Al6As2N3P (space group P31m) by DFT-LDA => formation energy per atom -0.74 eV atom⁻¹